gold bismuth telluride AuBiTe2 (R-3m) by LDA (VWN) -> density of states within about 0.2 eV of the Fermi level 0.411 states/eV per atom, mean Fermi velocity 8.269 10⁵ m/s
sodium lithium cadmium oxide NaLiCdO2 (P3m1), (11-20) biaxial strain, ε_∥ = +3%, ε_⊥ = 0 by r2SCAN+D4 -> energy relative to the unstrained cell 10.54 meV/atom, mean in-plane stress, positive in tension 4.292 GPa